* the aqueous cleavage of the Si-Si bond of Si(OH)F2-SiH3 (a cluster model of silicon) by water, 3 further explicit waters, in pure water, an alternative to the lowest path found, associative path: DLPNO-CCSD(T)/CBS//B3LYP-D4 plus ωB97M-V/SMD solvation (remark: this method missed its lab check) Gibbs energy barrier at 25 °C (largest rise from the reactants or any minimum reached first) 112.4 kJ/mol
* amorphous SiO<sub>2</sub> with 4.1 OH groups/nm², C atom (in CH3; bonded to 3 H, and to Si of the surface) of reacted AlMe2(OiPr) (split into C4H10AlO (on O) and CH3 (on Si)), surface coverage 0.69 nm⁻²: PBEsol ΔSCF on r2SCAN+rVV10 geometries (remark: not checked against measurements; one small patch, and a learned potential made the glass; the surface is metastable, as it has a lower form; other products may be lower) core-level C 1s binding-energy shift (relative to C bonded to 3 H and Al in gaseous AlMe2(OiPr)) 0.49 eV
* otherwise clean Al<sub>0.25</sub>Ga<sub>0.75</sub>N(10-10) surface, reaction CH3* + H* → CH4(g) (recombinative desorption) at two bonded surface atoms (Ga-CH3 and N-H), slab model with a 1.29 nm² lateral cell: HSE06-D3(BJ)//r2SCAN+rVV10 (remark: not checked against measurements; one random arrangement of the alloy) reaction energy (to the separated products) 1.77 eV, reaction energy (to the adsorbed products, before desorption) 1.47 eV, desorption energy of the gaseous product 0.30 eV
* hydroxylated m-HfO<sub>2</sub>(-111) with terminal and bridging OH coverages of 2.3 and 2.3 nm⁻², C atom (bonded to O and Ru; one of 3 alike) of intact adsorbed tricarbonyl(1,3-cyclohexadiene)ruthenium, surface coverage 0.76 nm⁻²: r2SCAN on r2SCAN+rVV10 geometries (remark: less sure, as electrons probably drifted into a level that the hole pulls down) Bader charge of C (with the core hole, counting its charge) 0.44 e, adsorbate's gain of Bader electrons with the core hole (which overstates the charge transfer) 0.13